Calculated properties

[PBEsol] SrP2O6 (C2/m) (remark: doubtful: two programs disagree under PBEsol): minimum optical phonon frequency ω_min at the Γ point (imaginary modes negative) = -168.9 cm-1
[PBE0] In4Al2PBi5 (No. 156) (remark: doubtful): calculated minimum direct energy gap = 0.208 eV